Simulation summary

Within r²SCAN, the (10-10) facet of dizirconium silicide (Zr2Si) [P-62m] (19.0 Å thin film) is found to have a work function Φ of 3.61 eV.
The Bi_Se defect in a sheet of NbWS3Se (1 out of 6) was studied in r²SCAN (remark: doubtful), where its work function Φ equals 5.91 eV.
Within PBEsol, the (11-20) facet of RbEuS2 [R-3m] (8.3 Å thin film) is found to have a surface energy γ of 0.60 J m-2.
Within PBEsol+SOC, the Fe_Si defect (site 3 of 3) in delta-strontium metasilicate (1 out of 6) is found to have a calculated energy gap between occupied and unoccupied states of 0.510 eV.